Al4Sb3As in I-42m, no. 121 / r²SCAN+rVV10 / magnetization M 0.00 μ_B/atom
TaMo7Ge4Si12 in P4/mmm, no. 123 / r2SCAN / magnetization M 0.00 μ_B/atom
Mo5Si3C Nowotny phase / r2SCAN / V/N 13.3 A^3/atom
MgSe in I4/m, ion: Mn2+ / r²SCAN+U, scaled to measurement / Eem(Mn²⁺) from r²SCAN+U 1.78 eV
Ac2S3 in Pnma, no. 62 / r2SCAN / theoretical Eg 1.70 eV
Zn7OsW8O32 in P2 / r²SCAN+U / mass density 8.29 g/cc / signed distance to the hull of all other phases (positive above) 43 meV/atom
Pt3Sn5Ge in I-4m2 / r2SCAN / magnetization M 0.00 μ_B/atom
Ca7Bi2S10 in P-1, no. 2 / r2SCAN / V/N 24.6 A^3/atom